Simulation summary

crystal & space group & case & theory & remark & result \\
\hline
a-Ga$_{2}$O$_{3}$ & - & O atom (bonded to 3 Ga; 3.18 Å from the defect) at an O vacancy holding two H (charge 0; as two H on metals; the missing O was bonded to 4 Ga; nearest metals Ga at 1.8 Å, Ga at 2.1 Å, Ga at 2.2 Å, Ga at 2.3 Å and Ga at 3.2 Å) & r2SCAN & not checked against measurements; a learned potential made the glass; with the core hole its sign may differ & initial-state O 1s core-level shift (CLS) from the mean O binding energy in the defect-free film 0.40 eV; O 1s binding energy shift in the initial-state approximation, relative to the same atom without the defect 0.15 eV \\
amorphous oxide with a metal composition of In:Ga:Zn = 3:1:1 & - & O atom (bonded to 2 In and 2 Zn at 1.90 to 2.38 Å), non-defective cell, melt-quench realization 1 & HSE06 on r²SCAN geometries & such values missed their lab check; a learned potential made the glass & nuclear quadrupole coupling constant C_Q of ¹⁷O 2.45 MHz \\
SiO2 on Si(001) (model 2) & - & Si atom (bonded to 2 O at 1.59 to 1.61 Å, 1 F at 1.61 Å and 1 Si at 2.38 Å; bonded to the added F; 0.6 Å into the Si from the interface) at a regular Si-Si bond with added 2 F (charge 0; 1.1 Å into the Si from the interface) in a stack & HSE06 ΔSCF & atoms' shifts narrowly missed their lab check; one small model of the interface; the frozen core made Si's shifts 12% too large in test molecules & Si 2p core-level shift relative to the mean binding energy inside defect-free Si 2.69 eV \\
B2 nickel monoaluminide & Pm$\bar{3}$m & Mo on the Al site & RPBE & not checked against measurements & principal value of the isotropic elastic dipole tensor, P (positive = expansive) 4.1 eV \\
HF-facilitated water attack on cluster-modeled SiO$_{2}$ (SiF$_{3}$-OSi(OH)$_{3}$) with Si-O bond rupture in an aqueous medium & - & 1 M etchant, 3 more waters treated explicitly, associative channel & PBE0-D3(BJ)/SMD//B3LYP-D4 & this method missed its lab check & Gibbs free energy of activation ΔG‡ at 25 °C for the greatest climb from the reactants or any previously reached minimum (whether or not on the path) 53.4 kJ mol⁻¹; log₁₀(k$_{TST}$/s⁻¹) per bond (25 °C, [etchant] = 1 M) 3.4 \\
4H-silicon carbide & - & Li on the C site, Wyckoff site 2a, coordination number 4 with Si ligands, mean distance 1.89 Å, each chemical potential equal to the energy per atom of the pure element & r²SCAN with HSE06 band edges & not checked against measurements & defect formation energy with E$_{F}$ halfway between the VBM and CBM 5.97 eV; favoured charge state with the Fermi energy at the middle of the band gap 2 e \\
bare Mo(110) & - & C atom (bonded to H and 2 C, and to Mo of the surface; one of 2 alike) of intact adsorbed RuCp2, coverage 0.89 per nm² & RPBE ΔSCF on r²SCAN+rVV10 geometries & not checked against measurements; partly dissociated, with a bond stretched by over 18% & vacuum-referenced C 1s binding-energy shift (work function of the adsorbate-free surface added) vs. C bonded to H, 2 C and Ru in gas-phase bis(cyclopentadienyl)ruthenium -1.72 eV \\
SiH2(NEt2)2 adsorbed on bare monoclinic HfO2(-111) & - & coverage 0.57 per nm², intact & RPBE-D3//r²SCAN+rVV10 & not checked against measurements & adsorption energy (negative if bound) -1.57 eV \\
gas-phase reaction SeH(OiPr) → SeH(OH) + propene & - & - & PBE0-D3(BJ) & not checked against measurements & 298 K reaction enthalpy 80.1 kJ mol⁻¹; reaction entropy at 298 K and 1 bar 173 J/(mol K) \\
second intermediate in the aqueous cleavage of the Si-O bond of Si(OH)F2-OSiH3 (a cluster model of SiO2) by water (helped by NH4⁺) & - & 3 further explicit waters, etchant at 1 mol/L, associative path; at this point: adduct & ωB97M-V/SMD//B3LYP-D4 & - & Si–O(leaving group) Wiberg bond index 0.65; IAO atomic charge at the Si centre 1.95 e; net atomic charge of the leaving O from IAO population analysis -1.01 e \\
clean TiN(100) surface & - & reaction MoO2Cl2 → MoO2Cl* + Cl* at a full inhibitor layer of butylamine (bound by BuNH2 → C4H10N* + ½ H2; 5.6 per nm²), surface cell area 1.78 nm², p = 10 Pa & transition-state theory on optB88-vdW//r²SCAN+rVV10 & not checked against measurements; from a constrained structure, not a true saddle; the inhibitors move aside, over an unknown barrier; the rate leaves out the wait in a deeper state, so may be far too fast; the top may be a constrained point on the way into the layer; with estimated vibrations & decadic logarithm of the rate coefficient in s⁻¹ for reaction out of the adsorbed state at 400 °C 7.5 \\
rutile TiO$_{2}$ supercell (8 formula units) with 1 Sn substituting for Ti & - & (110)-oriented film under -2% biaxial strain, space group C2/m, axes of the ideal rutile cell with a ≤ b, single domain, 0 K, constant strain & PBEsol & the same calculation in r2SCAN+rVV10 missed its lab check; undoped rutile TiO2 comes out much too soft & lowest principal static dielectric constant 64.5; middle eigenvalue of ε$_{static}$ 72.4; largest principal static dielectric constant 90.6 \\
monoclinic ZrO2 & P21/c & interstitial F next to interstitial H, charge -1, spin 1/2, about C1 symmetry, nucleus: Zr with 7 O at 2.11 to 2.30 Å and 1 H at 2.43 Å, with the most spin & HSE06 & hardly checked against measurements for such a metal; this charge is never the stable one; much of the isotropic part may be the PAW potential's error; the isotropic part is numerically unsure by about 3 MHz; the orbital term is left out, and may be large; the isotropic part lacks core polarization & smallest-magnitude principal value of the ⁹¹Zr hyperfine tensor 43.2 MHz; ⁹¹Zr principal hyperfine coupling constant of intermediate magnitude 66.4 MHz; zirconium-91 principal hyperfine coupling (largest in magnitude) 83.4 MHz \\
a-InGaZnO$_{4}$ & - & O atom (bonded to 1 In and 2 Ga; 2.88 Å from the defect) at an O vacancy holding two H (charge 0; as two H on metals; the missing O was bonded to 3 In and 1 Ga; nearest metals Ga at 1.7 Å, In at 2.1 Å, In at 2.3 Å, In at 2.6 Å and Zn at 3.4 Å) & LAK on r²SCAN geometries & such values missed their lab check; a learned potential made the glass & nuclear quadrupole coupling constant C_Q of ¹⁷O 4.22 MHz \\
α-cristobalite SiO$_{2}$(101) with 4.9 Q3 silanols (single Si-OH) per nm² & - & reaction O-Hf(MeCp)2(OMe)* + H2O + H2O → O-Hf(MeCp)2(OH)* + MeOH + H2O (co-reactant's ligand exchange; following O-H* + Hf(MeCp)2Me(OMe) → O-Hf(MeCp)2(OMe)* + CH4; the grafted Hf is bonded to one O of the surface), 1.63 nm² slab cell & transition-state theory on RPBE//r²SCAN+rVV10 & r2SCAN+rVV10 missed its lab check on barriers; a higher saddle may lie on the way; the products lie above the transition state & log10 k (s⁻¹) for barrier crossing from the adsorbed state, 100 °C -0.5; log10 k (s⁻¹) for barrier crossing from the adsorbed state, 200 °C 1.9; log10 k (s⁻¹) for barrier crossing from the adsorbed state, 300 °C 3.5; log10 k (s⁻¹) for barrier crossing from the adsorbed state, 400 °C 4.6 \\
bare (100)-oriented copper surface & - & ordered monolayer of the phosphonic acid C12H11O3P (R-PO(OH)2 → RPO3H* + ½ H2, R = biphenyl-4-yl), 2-molecule cell, 3.94 molecules/nm² & r²SCAN+rVV10 on rev-vdW-DF2 geometries & not checked against measurements & per-molecule reaction energy ΔE$_{r}$ (from the uncoated surface and gaseous reactant, ΔE$_{r}$ < 0 favorable) -2.78 eV; work function of the unfunctionalized surface 4.67 eV \\
amorphous Ga-Zn-O with Ga:Zn = 1:2 & - & Zn atom (bonded to 5 O; 3.98 Å from the defect) at an O vacancy holding one H (charge -1; as H on metal; the missing O was bonded to 2 Ga and 1 Zn; nearest metals Zn at 1.6 Å, Ga at 1.8 Å, Zn at 3.0 Å, Ga at 3.2 Å and Zn at 3.3 Å) & r2SCAN & such values missed their lab check; a learned potential made the glass; metals trap two of the electrons, and in HSE06 such forms are almost never as stable as charge +1 & ⁶⁷Zn quadrupolar coupling constant C_Q 16.4 MHz; EFG asymmetry parameter η 0.34 \\
amorphous oxide with a metal composition of In:Ga:Zn = 1:3:2 & - & In atom (neighbours O at 2.01, 2.12, 2.17 and 2.59 Å; H at 1.69 Å; nearest metal Ga at 3.07 Å; 1.7 Å from the defect) at an O vacancy holding two H (charge 0; as two H on metals; the missing O was bonded to 2 In and 1 Ga; nearest metals In at 1.8 Å, Ga at 1.8 Å, In at 2.3 Å, Ga at 3.1 Å and Ga at 3.2 Å) & LAK on r²SCAN geometries & such values missed their lab check, which had only other elements; a learned potential made the glass & indium-115 quadrupolar coupling C_Q -469 MHz; EFG asymmetry parameter η 0.21 \\
reaction H2* → 2 H* on Si-terminated ZrSi2(021) (axes c < a < b) & - & - & harmonic transition-state theory on rev-vdW-DF2 & this method missed its lab check on barriers & 200 °C forward rate constant, log10(k/s⁻¹) 10.5; 300 °C forward rate constant, log10(k/s⁻¹) 10.9; 400 °C forward rate constant, log10(k/s⁻¹) 11.2; log10 k$_{b}$ (s⁻¹ per site, unit coverages) at 300 °C 2.4; log10 of the probability of reaction per surface impingement from the gas at 300 °C -3.1 \\
gaseous i-Si4H10 & - & name: isotetrasilane & ωB97M-V//ωB97X-D3(BJ) & - & change in cation energy upon geometry optimization from the neutral structure -0.90 eV \\
HF$_{2}$⁻-mediated Si–Sn bond scission in the SiGeSn model cluster SiF$_{3}$-SnH$_{3}$ in water & - & 1 M etchant, 3 more waters treated explicitly, associative channel & r²SCAN-D4/SMD//B3LYP-D4 & this method missed its lab check & Gibbs free energy of the reactant complex relative to the separated reactants at 25 °C 18.3 kJ mol⁻¹; relative Gibbs energy of intermediate 1 (adduct, 25 °C, separated reactants = 0) -13.4 kJ mol⁻¹; free energy of the Si–F bond-forming/H-transfer transition state TS2 at 25 °C relative to the reactants at infinite separation -6.8 kJ mol⁻¹; second-intermediate free energy referenced to the free reactants (adduct, 25 °C) -29.9 kJ mol⁻¹; Gibbs free energy of TS3 (Si-Sn bond cleavage) relative to the separated reactants at 25 °C -25.8 kJ mol⁻¹; Gibbs free energy change ΔG from the free reactants to the 3rd intermediate (bond broken, central atom bearing a new group) at 25 °C -43.7 kJ mol⁻¹ \\
ordered ZnSe$_{0.25}$S$_{0.75}$ & P$\bar{4}$3m & Sb on the Se site, ordered phase of the alloy & r2SCAN & - & nearest-neighbor Sb-S distance (charge state +5) 2.46 angstrom; antimony displacement from the lattice site in the +5 charge state 1.90 angstrom; nearest-neighbor Sb-Zn distance (charge state 0) 2.51 angstrom; antimony displacement from the lattice site in the 0 charge state 0.04 angstrom \\
electron-attachment-induced dissociation of gaseous AlH$_{3}$(thf) into H and a loose complex of fragments with overall formula AlH$_{2}$(thf)⁻ & - & thf: tetrahydrofuran & r²SCAN-D4//ωB97X-D3(BJ) & not checked against measurements & E$_{th}$ (thermochemical, 0 K) 3.29 eV \\
Mo at the Σ5 [001] symmetric tilt grain boundary with (310) boundary plane in fcc Ir & - & number of solute atoms per unit GB area = 1.07 nm⁻² & r2SCAN & this method missed its lab check & energy change on moving the solute from its most stable bulk Ir site to the most stable segregation site (negative if bound) -0.28 eV \\
an isolated pair of neutral O and Se atoms & - & lowest electronic state found, relative to the separate atoms & scalar-relativistic Hartree-Fock & not checked against measurements & interatomic potential energy U(r) at r = 1 Å 36.94 eV; interatomic potential energy U(r) at r = 1.1 Å 18.98 eV; interatomic potential energy U(r) at r = 1.2 Å 8.715 eV; interatomic potential energy U(r) at r = 1.3 Å 3.073 eV; interatomic potential energy U(r) at r = 1.4 Å 0.190 eV; interatomic potential energy U(r) at r = 1.5 Å -1.053 eV \\
gaseous MoO2Cl(NEt2) & - & name: chloro(diethylamido)dioxomolybdenum & ωB97X-D3(BJ) & - & distance between the central Mo atom and a coordinating O atom 1.675 angstrom; d(Mo–Cl) 2.281 angstrom; d(Mo–N) 1.888 angstrom; Cl–Mo–N angle 108 degrees; minimum Cl-Mo-O angle 110 degrees; largest Cl–Mo–O bond angle 111 degrees \\
amorphous oxide with a metal composition of In:Ga:Zn = 1:4:1 & - & O atom (bonded to 1 In and 2 Ga; 2.88 Å from the defect) at an O vacancy holding two H (charge 0; as two H on metals; the missing O was bonded to 1 In and 2 Ga; nearest metals Ga at 2.1 Å, Ga at 2.4 Å, In at 2.5 Å, Ga at 2.9 Å and Ga at 3.3 Å) & LAK on r²SCAN geometries & such values missed their lab check; a learned potential made the glass & nuclear quadrupole coupling constant C_Q of ¹⁷O 3.94 MHz \\
the gas-phase dissociation CO(OH)2⁺ → C(OH)2 + O⁺ & - & parent molecule: carbonic acid & ωB97M-V//ωB97X-D3(BJ) & not checked against measurements & reaction energy for dissociation at 0 K 9.39 eV \\
H out-diffusion at the Pd(100) surface & - & 1.6 H atoms per nm², from the lowest-energy site 2.15–4.3 Å below the surface to the lowest-energy site up to 2.15 Å below it, without tunneling & r²SCAN+rVV10 + harmonic transition-state theory on rescaled rev-vdW-DF2 geometries and vibrations & - & rate constant at 200 °C expressed as log₁₀(k/s⁻¹) 10.1; rate constant at 300 °C expressed as log₁₀(k/s⁻¹) 10.4; rate constant at 400 °C expressed as log₁₀(k/s⁻¹) 10.7 \\
Bi-substituted polar orthorhombic HfO$_{2}$ with Bi on 6.25% of cation sites and 1.56% of the O sites vacant to compensate it & - & 0 GPa, one Hf$_{30}$Bi$_{2}$O$_{63}$ quasirandom supercell, spatially uniform +P to −P switching, cross-plane oxygen motion through Pbcm & r2SCAN & not checked against measurements & switching barrier E$_{b}$ 171.0 meV per formula unit; end-point energy difference of the switching path (final minus initial) at fixed dopant arrangement 2.1 meV per formula unit; P$_{s}$ along c (ΔP/2) 69.0 μC/cm² \\
zinc-blende Si$_{0.5}$Ge$_{0.5}$ & - & P-vacancy pair (P$_\text{Ge}$–Va$_\text{Si}$), an ordered alloy, charge -2, spin 1/2, about Cs symmetry, nucleus: Si with 4 Ge at 2.41 to 2.47 Å, 2.47 Å from the atom with the most spin, mean of 2 alike & DD-PBE0 on HSE06 geometries & the isotropic part lacks core polarization & isotropic ²⁹Si hyperfine parameter A$_{iso}$ -51.6 MHz; silicon-29 dipolar hyperfine coupling constant (A∥ − A$_{iso}$)/2 -6.87 MHz \\
aqueous cleavage of the Si-Cl bond of Si(OSiH3)2(OH)-Cl (a cluster model of SiO2 with leftover Cl) by F⁻ & - & 1 M etchant, 3 more waters treated explicitly, associative channel & ωB97M-V/SMD//B3LYP-D4 & this method missed its lab check & maximum Gibbs energy rise from the reactants or any minimum to a later transition state at 25 °C 23.0 kJ mol⁻¹; log₁₀(k$_{TST}$/s⁻¹) per bond (25 °C, [etchant] = 1 M) 8.8; log10 of the bimolecular Eyring rate constant per bond (L mol⁻¹ s⁻¹, 25 °C, dilute limit) 8.8 \\